Q: What does r2SCAN give for Sc₂Pd₆B [R3̄m, No. 166] (remark: metallic, and in good metals electrons carry most of the heat)?
A: The B/G is 4.42, the longitudinal sound velocity v_L is 4.87 km/s, the speed of sound (transverse waves) is 2.03 km/s, the mean sound speed is 2.30 km/s, the Debye temperature T_D is 278 K and the theoretical minimum κ_L is 0.82 W m-1 K-1.

Task: estimate the r²SCAN+rVV10 result for Cs2NaYCl6 [Fm-3m].
Answer: B/G 1.73, longitudinal sound velocity v_L 3.66 km/s, speed of sound (transverse waves) 2.09 km/s, mean sound speed 2.32 km/s, Debye temperature T_D 222 K and theoretical minimum κ_L 0.45 W m-1 K-1

Task: estimate the r2SCAN result for MgPt₆Ga₈ [R3̄, No. 148] (remark: metallic, and in good metals electrons carry most of the heat).
Answer: B/G 2.90, longitudinal sound velocity v_L 4.30 km/s, speed of sound (transverse waves) 2.09 km/s, mean sound speed 2.35 km/s, Debye temperature T_D 275 K and theoretical minimum κ_L 0.73 W m-1 K-1

Q: What does r2SCAN give for YAsO₃ [R3m, No. 160]?
A: The B/G is 3.42, the longitudinal sound velocity v_L is 5.05 km/s, the speed of sound (transverse waves) is 2.32 km/s, the mean sound speed is 2.61 km/s, the Debye temperature T_D is 300 K and the theoretical minimum κ_L is 0.80 W m-1 K-1.

Task: estimate the r2SCAN result for KEu(SO₄)₂·H₂O [P2₁/c, No. 14].
Answer: B/G 1.91, longitudinal sound velocity v_L 3.86 km/s, speed of sound (transverse waves) 2.14 km/s, mean sound speed 2.39 km/s, Debye temperature T_D 305 K and theoretical minimum κ_L 0.83 W m-1 K-1

Q: What does r2SCAN give for ZrNbGa [I4/mmm, No. 139] (remark: metallic, and in good metals electrons carry most of the heat)?
A: The B/G is 2.85, the longitudinal sound velocity v_L is 5.24 km/s, the speed of sound (transverse waves) is 2.56 km/s, the mean sound speed is 2.88 km/s, the Debye temperature T_D is 322 K and the theoretical minimum κ_L is 0.81 W m-1 K-1.

Q: What does r²SCAN+rVV10 give for BaGa₄Se₇ [Pc, No. 7]?
A: The B/G is 2.04, the longitudinal sound velocity v_L is 3.39 km/s, the speed of sound (transverse waves) is 1.85 km/s, the mean sound speed is 2.06 km/s, the Debye temperature T_D is 206 K and the theoretical minimum κ_L is 0.45 W m-1 K-1.

Q: What does r2SCAN give for CaMg₄Ir [Pmma, No. 51] (remark: metallic, and in good metals electrons carry most of the heat)?
A: The B/G is 1.78, the longitudinal sound velocity v_L is 4.46 km/s, the speed of sound (transverse waves) is 2.53 km/s, the mean sound speed is 2.81 km/s, the Debye temperature T_D is 294 K and the theoretical minimum κ_L is 0.65 W m-1 K-1.